Computed values

Within DFT-r2SCAN, LaKSiS4 [No. 11] ([100] axis strained uniaxially by -1%) (remark: doubtful) is found to have an orientationally averaged effective hole mass (harmonic average) of 0.720 m_0.
Pd2AuAgLi2O4 [No. 25] (+1% equibiaxial strain in (100)) was studied in DFT-PBE (remark: doubtful: the gap is so narrow that the bands may be inverted), where its orientationally averaged effective hole mass (harmonic average) equals 0.496 m_0.